Computed values

According to DFT-r2SCAN, a (211)-oriented surface of sodalite-type Mg4N12P6S (top layer a half-occupied layer of N, then N and, on the other side, top layer a half-occupied layer of N, then 2 P) has a mean E_surf of 2.17 J/m^2 and an average isotropic surface stress (positive = tensile) of -0.1 N/m.
According to DFT-r2SCAN, a (111)-oriented surface of Cu4GdIn in #216 (top layer 3 Cu, then Gd and, on the other side, top layer In, then Cu) has a mean E_surf of 1.58 J/m^2 and an average isotropic surface stress (positive = tensile) of 1.0 N/m.
At the DFT-r2SCAN level, a (10-11)-oriented surface of ordered Hf0.5Zr0.5N in #166 (top layer Zr, then N and, on the other side, top layer N, then Hf) shows a mean E_surf of 2.36 J/m^2 and an average isotropic surface stress (positive = tensile) of 0.3 N/m.
According to DFT-r2SCAN, a (001)-oriented surface of Ag2IrSc3 in #65 (top layer 3 Ag, then 3 Sc and, on the other side, top layer 3 Sc, then Ir2Ag) has a mean E_surf of 1.26 J/m^2 and an average isotropic surface stress (positive = tensile) of 1.5 N/m.
At the DFT-r2SCAN level, a (110)-oriented surface of Fe4HfTa in #216 (top layer 2 Fe, then HfTaFe2 and, on the other side, top layer HfTaFe2, then 2 Fe) shows a mean E_surf of 2.81 J/m^2 and an average isotropic surface stress (positive = tensile) of 1.9 N/m.
According to DFT-r2SCAN, a (10-10)-oriented surface of In3Ni2 in #164 (top layer In, then NiIn and, on the other side, top layer NiIn, then NiIn) has a mean E_surf of 1.20 J/m^2 and an average isotropic surface stress (positive = tensile) of 1.5 N/m.
At the DFT-r2SCAN level, a (001)-oriented surface of Au4Ge3SiSr2 in #115 (top layer a half-occupied layer of Sr, then Au and, on the other side, top layer a half-occupied layer of Sr, then Ge) shows a mean E_surf of 1.08 J/m^2 and an average isotropic surface stress (positive = tensile) of -0.5 N/m.
According to DFT-r2SCAN, a (0001)-oriented surface of MnSb2Sc6 in #189 (top layer Sc3Mn, then Sc3Sb2 and, on the other side, top layer Sc3Sb2, then Sc3Mn) has a mean E_surf of 1.28 J/m^2 and an average isotropic surface stress (positive = tensile) of 1.2 N/m.
At the DFT-r2SCAN level, a (001)-oriented surface of P2Zr in #62 (top layer P, then P and, on the other side, top layer P, then Zr) shows a mean E_surf of 1.36 J/m^2 and an average isotropic surface stress (positive = tensile) of 0.8 N/m.
According to DFT-r2SCAN, a (001)-oriented surface of AlPt2SbTi2 in #122 (top layer 2 Pt, then Ti2AlSb and, on the other side, top layer Ti2AlSb, then 2 Pt) has a mean E_surf of 2.17 J/m^2 and an average isotropic surface stress (positive = tensile) of 2.0 N/m.
At the DFT-r2SCAN level, a (010)-oriented surface of Al4Ir3Mn in #47 (top layer Ir2Al2, then MnIrAl2 and, on the other side, top layer MnIrAl2, then Ir2Al2) shows a mean E_surf of 1.67 J/m^2 and an average isotropic surface stress (positive = tensile) of 3.4 N/m.
According to r²SCAN+U+rVV10, a (001)-oriented surface of Cl13Mo6Na in #2 (top layer Cl, then Cl and Cl and, on the other side, top layer Na, then Cl) has a mean E_surf of 0.27 J/m^2, an E_CBM − ESS (lowest unoccupied surface state) of 0.25 eV and an average isotropic surface stress (positive = tensile) of 0.0 N/m.